compound & case & theory & remark & transition-state energy relative to the adsorbed products [eV] \\
\hline
α-cristobalite SiO2(101) with 4.9 single silanols per nm² & etch step (*O)SiF3 + HCl(g) + H2O(g) → *OH + H2O(g) + SiClF3(g) (HCl breaking the last Si-O back bond, with H2O as the proton's relay; once the site has reacted with 2 HF), 1.63 nm² cell & HSE06-D3(BJ)//r²SCAN+rVV10 with a CCSD(T) cluster correction & r2SCAN+rVV10 missed its lab check on barriers; a higher saddle may lie on the way; the saddle covers only a later part of the step; the saddle covers only part of the step; the saddle may be that of another motion & 0.48 \\